{"formula": "Hf2Ta3C5", "sg": "I4/mmm, #139", "xc": "DFT-PBE", "energy of formation [eV/atom]": -0.80}
{"formula": "Mg2Cd3ZnO6", "sg": "C2/m, #12", "xc": "DFT-PBE", "energy of formation [eV/atom]": -1.56}
{"formula": "CsRb3Au4", "sg": "Im-3m, #229", "xc": "DFT (LDA)", "energy of formation [eV/atom]": -0.13}
{"formula": "TiNbC2", "sg": "R-3m, #166", "xc": "MACE-MPA-0 (machine-learned potential)", "energy of formation [eV/atom]": -0.74}